Calculated properties

With r2SCAN, we obtain for La$_4$RhSi (space group C2/c) a worst-axis ρ$_{0λ}$ of 41.7 ×10⁻¹⁶ Ω m². With r2SCAN, we obtain for 119Sn Mössbauer spectroscopy of BaAu$_6$Sn$_4$ (space group P-6) a site-averaged isomer shift δ$_{IS}$ (CaSnO$_3$ or SnO$_2$ reference) of 2.32 mm/s. With r2SCAN, we obtain for Tb$_3$Mn$_3$Ga$_2$Si (space group P-62m) a heat of formation of -0.54 eV/atom. With r2SCAN, we obtain for BaAg2ZnGa (space group Imm2) a Bader volume averaged over Ba sites of 26.9 Å^3, a Bader volume averaged over Ag sites of 24.1 Å^3, a Bader volume averaged over Zn sites of 19.6 Å^3 and a Bader volume averaged over Ga sites of 22.2 Å^3. Calculations on Na$_2$PuCdSb$_2$ (space group Pmc2$_1$) with r²SCAN+rVV10 yield a worst-axis ρ$_{0λ}$ of 146 ×10⁻¹⁶ Ω m² and a transport spin polarization of 21 %. With r²SCAN shifted to the HSE06 gap, we obtain for BeMoN$_2$ (space group P6$_3$mc) a calculated onset–gap separation (E$_{onset}$ − E$_{gap}$) of 0.91 eV, a lowest photon energy with direct absorption coefficient α$_{dir}$ ≥ 10 μm⁻¹ of 3.02 eV, a direct absorption coefficient at 589 nm of 0.00 per μm and an ideal solar cell efficiency for a 0.5 μm thick absorber with direct absorption only of 8.0 %. Calculations on Sr$_5$(AsO$_4$)$_3$(O$_2$) (space group P6$_3$/m) with r2SCAN yield a V$_{zz}$(As) of 0.91 ×10²¹ V/m², an arsenic electric field gradient (EFG) asymmetry parameter of 0.40, an As quadrupolar coupling magnitude of 6.81 MHz and a max. NQR freq. (As) of 3.50 MHz. Calculations on Sr$_4$Cu$_2$WMoO$_{12}$ (space group P4/m) with r²SCAN+U yield a Bader volume averaged over Sr sites of 15.8 Å^3, a Bader volume averaged over Cu sites of 8.7 Å^3, a Bader volume averaged over W sites of 8.3 Å^3, a Bader volume averaged over Mo sites of 8.2 Å^3 and a Bader volume averaged over O sites of 12.6 Å^3. Calculations on Rb3TbSc2Se6 (space group C2/m) with r²SCAN+rVV10 yield an n-type DOS effective mass of 1.6 m0, a CB effective density of states at 300 K of 5e+19 per cm³, an energy separation to the next conduction band of 0.22 eV, an effective mass of a hole (m*$_h$) of 0.66 m0, a valence-band density-of-states effective mass of 1.3 m0 and an effective density of states at the valence band edge at 300 K of 3.8e+19 per cm³. With r2SCAN, we obtain for orthorhombic TbPd2Si (space group Pnma) a worst-axis ρ$_{0λ}$ of 50.7 ×10⁻¹⁶ Ω m². Calculations on BaRuVO$_6$ (space group P312) with r2SCAN yield a 5p orbital population per Ba atom (occupied states) of 5.9, a band center ε_5p − E$_{VBM}$ of occupied Ba states of -10.92 eV, a 4d orbital population per Ru atom (occupied states) of 5.5, a band center ε_4d − E$_{VBM}$ of occupied Ru states of -4.33 eV, a 3d orbital population per V atom (occupied states) of 2.8 and a band center ε_3d − E$_{VBM}$ of occupied V states of -4.11 eV. Calculations on Nb$_{14}$InSn (space group Cmmm) with r2SCAN yield a 4d orbital population per Nb atom (occupied states) of 4.2, a band center ε_4d − E$_F$ of occupied Nb states of -1.71 eV, a 5s orbital population per In atom (occupied states) of 1.0, a band center ε_5s − E$_F$ of occupied In states of -6.50 eV, a 5p orbital population per In atom (occupied states) of 2.3 and a band center ε_5p − E$_F$ of occupied In states of -2.70 eV. Calculations on PdAgAu (space group C2/m) with r2SCAN yield an average QTAIM charge of Pd of -0.02 e, an average QTAIM charge of Ag of 0.18 e and an average QTAIM charge of Au of -0.16 e. Calculations on K$_2$GeSe$_4$ (space group P2$_1$/c) with r²SCAN+rVV10 yield a calculated lowest direct bandgap of 2.15 eV. With r2SCAN, we obtain for Sc$_4$SiAsSe$_2$ (space group P2/m) an ε$_2$^inter(0.5 eV) of 0.94, an ε$_2$^inter(0.75 eV) of 1.9, an ε$_2$^inter(1 eV) of 4.2, an ε$_2$^inter(1.25 eV) of 8.1, an ε$_2$^inter(1.5 eV) of 10 and an ε$_2$^inter(2 eV) of 13. With r2SCAN, we obtain for TiOF$_2$ (space group P4/mmm) an O quadrupolar coupling magnitude of 0.461 MHz, a max. NQR freq. (O) of 0.138 MHz, a V$_{zz}$(F) of 10.5 ×10²¹ V/m² and a fluorine electric field gradient (EFG) asymmetry parameter of 0.55.